DFT results

NH2/NH-terminated amorphous Si3N4 (4.3 NH2/nm², 4.3 NH/nm²), tricarbonyl(trimethylenemethane)ruthenium adsorbed on a full inhibitor layer of 2,2,6,6-tetramethyl-3,5-heptanedione (enol) (bound by Hthd + NH2* → C11H19O2* + NH3; 1.7 per nm²), less one molecule per cell,, simulation cell cross-section 1.16 nm² by transition-state theory on rev-vdW-DF2//r2SCAN+rVV10 (remark: not checked against measurements; one patch of a glass that a learned potential made; the reference layer relaxed to a lower form; the slab has a lower form; with estimated vibrations) -> Arrhenius activation energy of molecular desorption (250 °C) 0.51 eV, log10 of the rate constant of molecular desorption in s⁻¹ (150 °C) 11.4, log10 of the rate constant of molecular desorption in s⁻¹ (250 °C) 12.6
amorphous SiO2 with 4.1 OH per 100 Å² of surface, MoO2Cl2 adsorbed on a full inhibitor layer of butyltrihydroxysilane (bound by Si(nBu)(OH)3 + H* → SiC4H11O2* + H2O; 2.8 per nm²), less one molecule per cell,, simulation cell cross-section 1.45 nm² by transition-state theory on rev-vdW-DF2//r2SCAN+rVV10 (remark: not checked against measurements; one patch of a glass that a learned potential made; the slab has a lower form; with estimated vibrations) -> Arrhenius activation energy of molecular desorption (400 °C) 0.78 eV, log10 of the rate constant of molecular desorption in s⁻¹ (250 °C) 10.9, log10 of the rate constant of molecular desorption in s⁻¹ (400 °C) 12.6
bare W(110) slab, bis(cyclopentadienyl)dihydridomolybdenum adsorbed on a full inhibitor layer of (dimethylamino)trimethylsilane (bound by SiMe3(NMe2) → SiC5H14N* + ½ H2; 2.0 per nm²), simulation cell cross-section 1.48 nm² by transition-state theory on optB88-vdW//r2SCAN+rVV10 (remark: not checked against measurements; with estimated vibrations) -> Arrhenius activation energy of molecular desorption (250 °C) 0.67 eV, log10 of the rate constant of molecular desorption in s⁻¹ (150 °C) 9.0, log10 of the rate constant of molecular desorption in s⁻¹ (250 °C) 10.6, log10 of the rate constant of molecular desorption in s⁻¹ (350 °C) 11.6